DFT results

Si(100)-(2×1):H,NH2 with one of each on every dimer and all NH2 along the same edge of the row, surface Si atom (bonded to H and 2 Si, and to C of the adsorbate; 1.6 Å below the adsorbate-free surface's top heavy atom) beside reacted acetylacetone (enol) (inserted into a surface Si-Si bond), coverage 0.85 × 10¹⁴ cm⁻² by r2SCAN ΔSCF on r2SCAN+rVV10 geometries (remark: other products may be lower) => Si 2p3/2 BE (vs. E_vac of the adsorbate-free surface, one-point calibration to experiment) 103.80 eV, Si 2p3/2 chemical shift referenced to the substrate's own Si 2p3/2 line 0.55 eV, Si 2p3/2 initial-state shift vs. the substrate line 0.13 eV, final-state relaxation term in BE(Si 2p3/2) − BE(substrate Si 2p3/2) 0.42 eV
the gas-phase dissociation Hf(SiH3)Cl3⁻ → HfCl3 + SiH3⁻ by ωB97M-V//ωB97X-D3(BJ) (remark: not checked against measurements) => 0 K dissociation energy 2.61 eV
NO⁻ + Co DEA channel of gaseous Co(NO) by B2GP-PLYP-D3(BJ)//ωB97X-D3(BJ) (remark: not checked against measurements; the double hybrid and the other functionals disagree; a ground state's spin is unsure; lacks the spin-orbit correction) => 0 K thermochemical threshold energy 0.43 eV
bare Ru(0001) surface, reaction Ta(NMe2)5 → Ta(NMe2)4* + NMe2* (Ta(NMe2)5 = pentakis(dimethylamido)tantalum) at a full inhibitor layer of acetylacetone (enol) (bound by Hacac → C5H7O2* + ½ H2; 2.5 per nm²), surface cell area 1.57 nm², p = 10 Pa by transition-state theory on optB88-vdW//r2SCAN+rVV10 (remark: not checked against measurements; from a constrained structure, not a true saddle; the inhibitors move aside, over an unknown barrier; with estimated vibrations) => log10(k/s⁻¹) from the adsorbed state at 250 °C -16.2
gaseous [ZnMeEt]2 by PBE0-D3(BJ) => dipole moment μ 0.11 D, ε_HOMO -6.89 eV, calculated HOMO-LUMO separation 6.39 eV, E_ZPE 525.8 kJ/mol, S°_298 524 J/(mol K), harmonic wavenumber of the most intense infrared absorption 3025 cm-1
interstitial C atom beneath the Pd(100) surface, C in its lowest-energy position at depths up to 2.15 Å, 1.6 atoms nm⁻² by RPBE on rescaled rev-vdW-DF2 geometries (remark: the same calculation in rev-vdW-DF2 missed its lab check on pure metals) => reaction energy for CH4(g) → C(absorbed) + 2 H2(g) (negative if exothermic) 1.63 eV, energy relative to the adsorbed state C* 0.47 eV
(Sr, Mo) co-doped monoclinic ZrO2 (P21/c) with 6.25% Sr and 6.25% Mo on the cation sites, zero pressure, one Zr28Sr2Mo2O64 SQS by r2SCAN meta-GGA (remark: not checked against measurements) => average ion-clamped dielectric constant ε_∞ 4.91
GaAs (gallium arsenide) in F-43m, [111] tensile test at a constant confining pressure of 8 GPa, other stresses relaxed, stress and strain measured from the hydrostatically compressed state by r2SCAN meta-GGA => bond distance r_Ga–As (bond with the largest elongation, ε_tensile = 23.8%) 2.917 Å, bond distance r_Ga–As (bond with the largest elongation, ε_tensile = 25%) 2.980 Å
free-standing (001) slab of tetragonal (P42/nmc) HfO2 with 6 cation layers, top and bottom surfaces each with 1 HCl added per 25 Å², Miller indices of the 3.6 × 3.6 × 5.2 Å cell by r2SCAN+rVV10 (remark: not checked against measurements) => ΔE_bulk of the parent phase relative to the m-phase (P21/c) 127.8 meV per cation
pair of neutral S and Ru atoms in vacuum, spin treatment: unrestricted, state: lowest found by scalar-relativistic CCSD(T) (remark: unlike r2SCAN's) => N↑ − N↓ at 1.2 Å separation 0.00, N↑ − N↓ at 1.6 Å separation 0.00
gaseous BCl2(OPh)⁻, doublet, anion of: dichloro(phenoxy)borane by ωB97X-D3(BJ) => Hirshfeld spin population on the phenoxo ligand 0.15
dissociation of adsorbed MoOCl4 into adsorbed MoCl4 and O on Mo(321) by optB88-vdW//rev-vdW-DF2 (remark: the same calculation in rev-vdW-DF2 missed its lab check; it probably has a faster way to split; only an estimate, as no saddle converged; further bonds break past the saddle) => reaction barrier measured from the adsorbed reactant 0.26 eV, E_a,app (from the gas-phase reactant) -6.53 eV
tetragonal (P42/nmc) ZrO2 with Zn on 9.38% of the cation sites and compensating vacancies on 4.69% of the O sites, stress-free, one quasi-random Zr29Zn3O61 cell by GGA-PBEsol (remark: not checked against measurements; the tetragonal cell is distorted, and is tetragonal only on average) => average ion-clamped dielectric constant ε_∞ 5.38
the transition state of the gas-phase reaction MoO2Br2 + Si(OH)(OSiH3)3 → MoO(OSi(OSiH3)3)(OH)Br2, singlet path; second reactant: a molecular model of a lone silanol; surface modeled: silica by ωB97X-D3(BJ) => imaginary-mode wavenumber (magnitude) 1393 cm-1, sum of Hirshfeld atomic charges Σq over the fragment from reactant 1 0.12 e
interstitial chlorine in amorphous indium gallium zinc oxide (In:Ga:Zn = 5:1:3), mean over sites, E_F = E_CBM, vs. ½Cl2 by DD-PBE0 (remark: a learned potential made the glass; not checked against measurements) => E^f (q = -1) -0.70 eV
pair of neutral Se and W atoms in vacuum, lowest electronic state found, head-on collision, vs. center-of-mass energy by scalar-relativistic CCSD(T) (remark: not checked against measurements) => r_min at 1000 eV 0.673 Å
sapphire (Al2O3), substitutional C on the Al site complexed with an O self-interstitial, charge +2, spin 1/2, about C1 symmetry, nucleus: C with 4 O at 1.37 to 1.41 Å, part of the defect, 2.83 Å from the atom with the most spin by PBEsol on HSE06 geometries => ¹³C Fermi contact term a -3.70 MHz, b(¹³C) (where A∥ = a + 2b) 1.17 MHz, Voronoi spin population of the atom 0.002 electrons
adsorbed CH3CCH on Al-terminated RuAl(100) by rev-vdW-DF2 (remark: this method missed its lab check on binding energies; the program warned about an electronic state) => harmonic free energy of adsorption at 10 Pa and 200 °C -0.40 eV, harmonic free energy of adsorption at 10 Pa and 300 °C -0.14 eV, harmonic free energy of adsorption at 10 Pa and 400 °C 0.11 eV
wurtzite Al0.67Sc0.33N with Ga on 8.33% of the cation sites, (0001) film at -2% biaxial strain, one quasi-random Al28Sc16Ga4N48 cell, uniform polarization reversal through the layered hexagonal structure by GGA-PBEsol => spontaneous polarization P_s (half the switched charge along c) 123.1 μC/cm²
dissociation of adsorbed C2H4 into adsorbed CH2CH and H on Cu(111) by harmonic transition-state theory on RPBE//rev-vdW-DF2 => log10 of the backward rate constant in site⁻¹ s⁻¹ at 300 °C and unit coverages 7.0, log10 of the reactive uptake coefficient per gas-surface collision at T = 300 °C -17.6
bare GaN(000-1)-2×2 surface with Ga adatoms, reaction AlCl3(g) → AlCl2* + Cl* (dissociative adsorption; AlCl2 goes to the N rest atom and Cl to the Ga adatom) at an adatom and the nearest rest atom (bare Ga and bare N), 1.05 nm² supercell by transition-state theory on HSE06-D3(BJ)//r2SCAN+rVV10 (remark: r2SCAN+rVV10 missed its lab check on barriers) => log10[k(700 °C)/s⁻¹], starting from the adsorbed state 10.2, log10[k(900 °C)/s⁻¹], starting from the adsorbed state 10.7, log10[k(1100 °C)/s⁻¹], starting from the adsorbed state 11.1
gas-phase dissociative ionization e⁻ + SnMe2(OMe)2 → SnMe(OMe)2 + CH3⁺ + 2 e⁻ by PBE0-D3(BJ)//ωB97X-D3(BJ) (remark: not checked against measurements) => 0 K thermochemical threshold energy 12.77 eV
Pca2₁ HfO2 with 6.25% La on cation sites and 3.12% F on anion sites, fully relaxed, one Hf30La2O62F2 special quasirandom structure (SQS), single-domain, x_1 along the long axis and x_3 along P, with P referenced to fluorite by HSE06 hybrid DFT (remark: not checked against measurements) => stiffness coefficient C44 91 GPa, stiffness coefficient C55 76 GPa, stiffness coefficient C66 118 GPa
amorphous In-Ga-Zn oxide (In:Ga:Zn = 3:1:1), O atom (bonded to 2 In and 1 Ga at 1.84 to 2.10 Å), defect-free, quenched sample 1 by r2SCAN with semicore states (remark: such values missed their lab check; a learned potential made the glass) => C_Q(¹⁷O) 5.51 MHz
β-Si3N4, substitutional B on the Si site complexed with a H interstitial, in the q = 0 charge state by r2SCAN meta-GGA => Si Bader charge averaged over 2 atoms located 2.8 Å from the center of the defect 3.09 e, Q_Si (Bader, single atom at r = 3.1 Å from the defect centre) 3.08 e, Q_N (Bader, single atom at r = 3.2 Å from the defect centre) -2.31 e, Q_Si (Bader, single atom at r = 3.5 Å from the defect centre) 3.08 e, Q_Si (Bader, single atom at r = 3.6 Å from the defect centre) 3.08 e, Q_Si (Bader, single atom at r = 3.7 Å from the defect centre) 3.08 e
an isolated pair of neutral Sc and Ga atoms, lowest electronic state found, classical scattering by the repulsive part of the potential, by centre-of-mass energy by scalar-relativistic r2SCAN (remark: not checked against measurements) => diffusion cross-section Q⁽¹⁾ at E = 100 eV 3.63 Å², diffusion cross-section Q⁽¹⁾ at E = 300 eV 2.12 Å², diffusion cross-section Q⁽¹⁾ at E = 1000 eV 1.07 Å², diffusion cross-section Q⁽¹⁾ at E = 3000 eV 0.544 Å²
near-interface dangling-bond defect on a Si atom bonded to three other Si atoms, in HfO2/SiO2 on (001) silicon, 0.4 Å into the Si from interface 1, the upper (001) face of Si against SiO2, total charge +1, reaction: Si-H + H in a bond of the channel → bare Si + H2 by r2SCAN meta-GGA (remark: one path at one site in one model; the same calculation in HSE06 missed its lab check) => forward barrier height 0.86 eV, back-reaction barrier, E_b,rev 0.54 eV, reaction energy, ΔE 0.32 eV
gas-phase reaction PH2(NH2) → PH2 + NH2 by a collision-limit estimate on PBE0-D3(BJ) (remark: not checked against measurements) => log10(k∞,max/s⁻¹) at 200 °C -16.5, log10(k∞,max/s⁻¹) at 300 °C -10.6, log10(k∞,max/s⁻¹) at 400 °C -6.4
Zr–O bond cleavage by H3PO4 in the zirconium silicate cluster model Zr(OH)3-OSi(OH)3 in aqueous solution, explicit solvation by 3 extra H2O, etchant conc. 1 M, alternate mechanism to the lowest found, via initial addition of the new ligand to the metal by r2SCAN-D4/SMD//B3LYP-D4 (remark: this method missed its lab check; the metal has fewer neighbors than in many solids, so may react far more easily than its film; the metal may hold too few waters; ωB97M-V's barriers on metals are below measured ones; forms with a further bridge, which can be much lower, were left out) => ΔG‡(25 °C, largest rise from reactants or any earlier minimum) 47.6 kJ/mol
α-cristobalite SiO2(101) with a single-silanol density of 4.9 nm⁻², band of the wag of CH2 bonded to C and Si (one mode per cell) at the reacting site after the step O-H* + Si(nPr)Cl3 → O-Si(nPr)Cl2* + HCl, 1.6 nm² surface cell by rev-vdW-DF2 (remark: such values missed their lab check in r2SCAN+rVV10; the product may have lower forms) => vibrational frequency in the harmonic approximation 1188 cm-1
Σ43 (335)[1-10] symmetric tilt grain boundary in rock-salt TaC by r2SCAN + Landauer transport (remark: this method missed its lab check on pure metals' clean boundaries; may not be converged) => resistance–area product (RA) 1.14 fΩ m², mean electron reflectivity 56.3 %, areal Landauer conductance 0.4922 ×10¹⁵ S/m²
Li–Li pair (neutral atoms, isolated), lowest potential curve found, separated-atom asymptote set to zero by scalar-relativistic PBE0 (remark: not checked against measurements) => interaction energy ΔE_int at 2 Å -0.163 eV, interaction energy ΔE_int at 2.2 Å -0.529 eV